Simulation summary

CoAs2O6 (space group P-31m, #162) | r2SCAN+U+rVV10 | average volume per atom 9.8 Å3/atom
γ-magnesium hydride (space group Pbcn, #60) | diffusion Monte Carlo on cohesion (with LDA's fixed nodes) | atomisation energy per atom calculated with diffusion QMC 2.36 eV atom⁻¹; vs measured: MgH2 (P42/mnm): cohesive energy = 2.27 eV per atom
KNa2ScI6 (space group R3, #146), (10-17) face | r2SCAN+rVV10 (remark: perhaps lowered by a distortion) | surface energy per unit area 0.20 J/m2
P4O7Se (space group P-1, #2), (001) face | r2SCAN+rVV10 | surface energy per unit area 0.16 J/m2
beta-gallium(III) oxide (space group C2/m, #12) | HSE | formation energy per atom -1.96 eV atom⁻¹; vs measured: formation enthalpy = -1080 kJ/mol (298 K)
Ag4(SO4)Te (space group P2_13, #198) | r²SCAN | formation energy per atom -0.75 eV atom⁻¹
Tl3Bi (space group P6_3/mmc, #194) | r2SCAN+rVV10 | formation energy per atom -0.04 eV atom⁻¹
Fe7Ni5 (space group P4/mmm, #123), double counting: fixed, bands: pbesol, kelvin: 600 | PBEsol+DMFT at 600 K with a fixed double counting | percentage of magnetic-ion-derived states at the poorer edge of the DMFT gap Eg, reported as 0 if Eg is zero or set by a wide band 0.00 %
iron(II) pyrophosphate (space group P2_1/c, #14) | r2SCAN+U | shear elastic modulus 53 GPa | E-modulus 136 GPa
Li3Fe(BO3)2 (space group P2_1/c, #14) | r2SCAN+U | bulk modulus B 98 GPa
Y3Os (space group Pnma, #62) | r²SCAN | D_calc 7.06 g/cm^3 | energy relative to competing phases -20 meV/atom | crystal binding energy relative to isolated atoms 5.36 eV atom⁻¹ | density of states at the Fermi level 0.70 per eV per atom
BaSc2Si3O10 (space group P2_1/m, #11) | diffusion Monte Carlo on cohesion (with LDA's fixed nodes, against r2SCAN) | change in cohesive energy on going from DFT to diffusion QMC 0.00 eV atom⁻¹